Computed values

compound & symmetry & functional & result \\
\hline
Co$_{7}$O$_{2}$(AsO$_{6}$)(AsO$_{4}$) & Imma & r2SCAN+U & rms displacement of Co along the a axis at 298 K 0.074 angstrom; √⟨u_b²⟩ of Co at 298 K 0.069 angstrom; rms displacement of Co along c at 298 K 0.075 angstrom; rms displacement of As along the a axis at 298 K 0.059 angstrom; √⟨u_b²⟩ of As at 298 K 0.060 angstrom; rms displacement of As along c at 298 K 0.060 angstrom \\
Ba$_{3}$ZrNb$_{2}$O$_{9}$ & P$\bar{3}$m1 & r2SCAN & rms displacement of Ba along c at 298 K 0.079 angstrom; r.m.s. amplitude of thermal vibration of Ba transverse to the c-axis at T = 298 K 0.079 angstrom; rms displacement of Zr along c at 298 K 0.055 angstrom; r.m.s. amplitude of thermal vibration of Zr transverse to the c-axis at T = 298 K 0.055 angstrom; rms displacement of Nb along c at 298 K 0.054 angstrom; r.m.s. amplitude of thermal vibration of Nb transverse to the c-axis at T = 298 K 0.054 angstrom \\
BaPt(BO$_{3}$)$_{2}$ & R$\bar{3}$ & r2SCAN & rms displacement of O along c at 298 K 0.108 angstrom; r.m.s. amplitude of thermal vibration of O transverse to the c-axis at T = 298 K 0.081 angstrom \\
Sr$_{6}$Co(CN$_{2}$)$_{2}$N$_{3}$ & P2$_{1}$2$_{1}$2 & r2SCAN & rms displacement of C along the a axis at 298 K 0.095 angstrom; √⟨u_b²⟩ of C at 298 K 0.092 angstrom; rms displacement of C along c at 298 K 0.117 angstrom; rms displacement of N along the a axis at 298 K 0.101 angstrom; √⟨u_b²⟩ of N at 298 K 0.116 angstrom; rms displacement of N along c at 298 K 0.120 angstrom \\
CrSnO(BO$_{3}$) & Pnma & r2SCAN+U & rms displacement of B along the a axis at 298 K 0.076 angstrom; √⟨u_b²⟩ of B at 298 K 0.064 angstrom; rms displacement of B along c at 298 K 0.074 angstrom; rms displacement of O along the a axis at 298 K 0.088 angstrom; √⟨u_b²⟩ of O at 298 K 0.066 angstrom; rms displacement of O along c at 298 K 0.082 angstrom \\
NiCoMnF$_{6}$ & P4$_{2}$nm & r2SCAN+U & rms displacement of Ni along c at 298 K 0.073 angstrom; r.m.s. amplitude of thermal vibration of Ni transverse to the c-axis at T = 298 K 0.081 angstrom; rms displacement of Co along c at 298 K 0.073 angstrom; r.m.s. amplitude of thermal vibration of Co transverse to the c-axis at T = 298 K 0.085 angstrom; rms displacement of Mn along c at 298 K 0.078 angstrom; r.m.s. amplitude of thermal vibration of Mn transverse to the c-axis at T = 298 K 0.092 angstrom \\
Sr$_{2}$MnPdO$_{6}$ & R$\bar{3}$ & r2SCAN+U & rms displacement of Sr along c at 298 K 0.077 angstrom; r.m.s. amplitude of thermal vibration of Sr transverse to the c-axis at T = 298 K 0.077 angstrom; rms displacement of Mn along c at 298 K 0.056 angstrom; r.m.s. amplitude of thermal vibration of Mn transverse to the c-axis at T = 298 K 0.057 angstrom; rms displacement of Pd along c at 298 K 0.050 angstrom; r.m.s. amplitude of thermal vibration of Pd transverse to the c-axis at T = 298 K 0.049 angstrom \\
NaAl(AsO$_{4}$)F & C2/c & r2SCAN & rms displacement of Na along the a axis at 298 K 0.113 angstrom; √⟨u_b²⟩ of Na at 298 K 0.084 angstrom; rms displacement of Na along c at 298 K 0.154 angstrom; rms displacement of Al along the a axis at 298 K 0.067 angstrom; √⟨u_b²⟩ of Al at 298 K 0.063 angstrom; rms displacement of Al along c at 298 K 0.063 angstrom \\
BaCuF$_{4}$ & Cmc2$_{1}$ & r2SCAN & rms displacement of Ba along the a axis at 298 K 0.092 angstrom; √⟨u_b²⟩ of Ba at 298 K 0.106 angstrom; rms displacement of Ba along c at 298 K 0.105 angstrom; rms displacement of Cu along the a axis at 298 K 0.102 angstrom; √⟨u_b²⟩ of Cu at 298 K 0.087 angstrom; rms displacement of Cu along c at 298 K 0.084 angstrom \\
MnSnF$_{6}$ & R$\bar{3}$ & r2SCAN+U & rms displacement of Mn along c at 298 K 0.099 angstrom; r.m.s. amplitude of thermal vibration of Mn transverse to the c-axis at T = 298 K 0.108 angstrom; rms displacement of Sn along c at 298 K 0.090 angstrom; r.m.s. amplitude of thermal vibration of Sn transverse to the c-axis at T = 298 K 0.099 angstrom; rms displacement of F along c at 298 K 0.139 angstrom; r.m.s. amplitude of thermal vibration of F transverse to the c-axis at T = 298 K 0.136 angstrom \\
CrSn(PO$_{4}$)$_{2}$ & P2$_{1}$/m & r2SCAN+U & rms displacement of Cr along the a axis at 298 K 0.097 angstrom; √⟨u_b²⟩ of Cr at 298 K 0.078 angstrom; rms displacement of Cr along c at 298 K 0.088 angstrom; rms displacement of Sn along the a axis at 298 K 0.076 angstrom; √⟨u_b²⟩ of Sn at 298 K 0.070 angstrom; rms displacement of Sn along c at 298 K 0.076 angstrom \\
SrVHO$_{2}$ & P4/mmm & r2SCAN & rms displacement of H along c at 298 K 0.108 angstrom; r.m.s. amplitude of thermal vibration of H transverse to the c-axis at T = 298 K 0.164 angstrom \\
SrSn$_{2}$Cl$_{6}$·5H$_{2}$O & C2/c & r2SCAN+rVV10 & rms displacement of Sr along the a axis at 298 K 0.124 angstrom; √⟨u_b²⟩ of Sr at 298 K 0.131 angstrom; rms displacement of Sr along c at 298 K 0.116 angstrom; rms displacement of Sn along the a axis at 298 K 0.161 angstrom; √⟨u_b²⟩ of Sn at 298 K 0.148 angstrom; rms displacement of Sn along c at 298 K 0.150 angstrom \\
HfVO4 & C2/m & r2SCAN+U & rms displacement of O along the a axis at 298 K 0.084 angstrom; √⟨u_b²⟩ of O at 298 K 0.098 angstrom; rms displacement of O along c at 298 K 0.082 angstrom \\
Mg$_{2}$SiSe$_{4}$ & Pnma & r2SCAN & rms displacement of Mg along the a axis at 298 K 0.118 angstrom; √⟨u_b²⟩ of Mg at 298 K 0.120 angstrom; rms displacement of Mg along c at 298 K 0.114 angstrom; rms displacement of Si along the a axis at 298 K 0.095 angstrom; √⟨u_b²⟩ of Si at 298 K 0.097 angstrom; rms displacement of Si along c at 298 K 0.082 angstrom \\
LiNb$_{2}$O$_{5}$ & Cmcm & r2SCAN & rms displacement of Li along the a axis at 298 K 0.178 angstrom; √⟨u_b²⟩ of Li at 298 K 0.117 angstrom; rms displacement of Li along c at 298 K 0.112 angstrom; rms displacement of Nb along the a axis at 298 K 0.059 angstrom; √⟨u_b²⟩ of Nb at 298 K 0.068 angstrom; rms displacement of Nb along c at 298 K 0.065 angstrom \\